Simulation summary

Within r2SCAN, ScRuZn2 (I4/mmm) is found to have a volume of 15.0 Å³/atom.
NaRh3B (P6/mmm) (on the lattice of NaPt3B) was studied in r2SCAN, where its density of states N(E) averaged over approximately E_F ± 0.2 eV equals 1.007 states/eV per atom.
ordered In0.5Ga0.5BiO4 (P-1) was studied in MACE-MPA-0 (machine-learned potential), where its lowest zone-center optical phonon frequency (negative if imaginary) equals 80.78 cm^-1.
Within HISS, NaAgAl2S4 (I-4) (+2% biaxial strain in (001), no Poisson relaxation) (remark: without LO-TO splitting) is found to have a highest optical phonon frequency at Γ of 439 cm^-1.
Within PBEsol, ordered AlP0.25As0.5Sb0.25 (P-4m2) (remark: doubtful) is found to have an ε_∞ (isotropic average) of 10.08 and a directionally averaged long-wavelength refractive index of 3.174.
Within HSE06, MgRuCuSn (F-43m) is found to have a B_0 of 132 GPa.
GaAlSb2 (R3m) (at 4 GPa) was studied in optB88-vdW, where its calculated smallest direct gap equals 0.491 eV.
K3F2Cl (Immm) was studied in r2SCAN, where its ε_∞ (isotropic average) equals 2.039 and its directionally averaged long-wavelength refractive index equals 1.428.
Within HSE06, AgBiOSe (P4/nmm) (ε_biax = -3% in the (110) plane) is found to have a lowest zone-center optical phonon frequency (negative if imaginary) of 26.15 cm^-1.
TiNb2CN2 (I4mm) was studied in PBEsol, where its basal-plane resistivity scaling figure of merit (ρ_0λ) equals 5.386 10⁻¹⁶ Ω m², its (ρλ)_c equals 22.82 10⁻¹⁶ Ω m², its ν (Hill average) equals 0.252, its polycrystalline longitudinal sound velocity equals 8.727 km/s, its polycrystalline transverse sound velocity equals 5.028 km/s and its Θ_D (elastic) equals 763.1 K.
Within PET-OMat-S (machine-learned potential), Ti6O (P-31m) (uniaxial strain ∥ [0001]: +1.2%) is found to have a total energy per atom referenced to zero strain of 1.243 meV atom⁻¹ and a uniaxial tensile stress (negative in compression) of 2.177 GPa.
CaO2 (Immm) (at 5 GPa) was studied in r2SCAN (remark: without LO-TO splitting), where its highest optical phonon frequency at Γ equals 924 cm^-1.
ordered Mg0.25Zn0.75S0.75Te0.25 (Amm2) was studied in r2SCAN, where its volume equals 22.5 Å³/atom.
KAuO2 (potassium aurate) (C2/m) was studied in LDA (remark: doubtful: it includes the strain energy of another functional's geometry), where its heat of formation equals -1.02 eV per atom.
Within PBEsol+DMFT, B19 TiAu martensite is found to have a calculated band-gap energy of 0.00 eV.
Within r2SCAN, In2AlBN4 (I-4) is found to have a volume of 11.2 Å³/atom.